## orthorhombic BiNi in Cmcm, (100)-oriented surface, 3.7 Å thick layer
r²SCAN results
work function φ: 4.34 eV

## LaY5Bi6 in C2/m, (010) surface, 13.4 Å film
optB88-vdW results
work function φ: 4.02 eV

## Ga2La2Mg, (100)-cut slab, approximately 8 Å thick, indexed in the ordered unit cell, with Sn on the outermost Ga sites
vdW-DF-cx results
work function φ: 3.17 eV

## orthorhombic Ga6PdRu5 in Immm, (001)-oriented surface, 12.7 Å thick layer
r2SCAN+rVV10+SOC results
work function φ: 4.87 eV

## HfSn2S6, In substituting for Sn in a sheet, 1 in 8
r2SCAN+rVV10 results
work function φ: 7.16 eV

## TiHf2Se2Te4, substitutional bromine impurity at the tellurium site (Br_Te) (next to 3 Hf) in a sheet, 1 out of 12
HSE results
remark: doubtful
work function φ: 4.72 eV

## tetragonal CdCoMnSi in P4mm, (110)-oriented surface, 3.9 Å thick layer
GGA-PBEsol results
work function φ: 4.64 eV

## hexagonal Al3CuY3Ge2 in P-62m, (10-10)-oriented surface, 6.0 Å thick layer
HSE results
remark: doubtful
work function φ: 3.14 eV

## BaSi2 in C2/m, (010) surface, 4.2 Å film
GGA-PBEsol results
work function φ: 3.77 eV

## tetragonal Ga2In3Te3Se2 in I4/mmm, (100)-oriented surface, 4.2 Å thick layer
GGA-PBEsol results
work function φ: 4.66 eV

## tetragonal CuPtRhNb in I-4m2, (100)-oriented surface, 7.8 Å thick layer
r2SCAN+D3(BJ)+SOC results
work function φ: 4.66 eV

## HfCo4As2 in P42/mnm, (100) surface, 7.0 Å film
GGA-PBEsol results
work function φ: 4.82 eV

## rhombohedral GeSb2Te4 in R3m, 2D sheet, 2-layer-thick film
rev-vdW-DF2 results
remark: doubtful
work function φ: 5.28 eV

## monoclinic CrCoP2 in P21/m, (010)-oriented surface, 9.2 Å thick layer
LDA results
remark: doubtful
work function φ: 4.80 eV

## orthorhombic Zn3PtBa in Cmc21, (010)-oriented surface, 6.0 Å thick layer
HSE results
work function φ: 2.66 eV

## W7Ni6 in R-3m, (10-11) surface, 12.2 Å film
r2SCAN+rVV10 results
work function φ: 4.71 eV

## rhombohedral Sn4AuNi2 in R-3m, (11-20)-oriented surface, 10.5 Å thick layer
LDA results
work function φ: 4.72 eV

## orthorhombic NiRh2 in Pmmn, (010)-oriented surface, 9.2 Å thick layer
GGA-PBEsol results
work function φ: 5.17 eV

## Al2AuZr, (001)-cut slab, approximately 13 Å thick, indexed in the ordered unit cell, with Ga on the outermost Al sites
GGA-PBEsol results
work function φ: 4.42 eV

## rhombohedral CuNi2Y in R-3m, (11-20)-oriented surface, 8.1 Å thick layer
SOGGA results
work function φ: 4.08 eV

## Cu4RuY5, (110)-cut slab, ca. 7 Å thick
LDA results
work function φ: 2.99 eV

## Sc6Ag5Sn in Immm, (001) surface, 21.7 Å film
r²SCAN results
work function φ: 3.71 eV

## tetragonal AlFe2W in P4/mmm, (110)-oriented surface, 4.0 Å thick layer
r²SCAN results
work function φ: 4.54 eV

## orthorhombic In2PdLa in Cmcm, (001)-oriented surface, 18.7 Å thick layer
r²SCAN results
work function φ: 3.93 eV